Computed values

[SevenNet-l3i5 (machine-learned potential)] ScLuBiAlO6 [R3, rhombohedral]: E_f = -2.75 eV atom⁻¹
[DFT (PBEsol)] BaTiO2S [P4/mmm, tetragonal]: E_f = -2.45 eV atom⁻¹